First-principles data

SrPbCrNbO6 [F-43m], -2.25% biaxial strain in the (001) plane by PBE → magnetic moment 0.30 μB per atom
ordered CuCl₀.₅Br₀.₅ [Amm2] by PET-OMAD-S (machine-learned potential) → volume 17.1 Å³ per atom